Calculated properties

We ran DFT (PBEsol) on N at the Σ3 (112)[1-10] symmetric tilt grain boundary of bcc Mo (one segregated atom for every 0.73 nm² of boundary) (remark: the same calculation in r2SCAN missed its lab check) and found that its solute binding energy at the most stable site relative to an interstitial site in bulk Mo, negative if bound is -1.44 eV.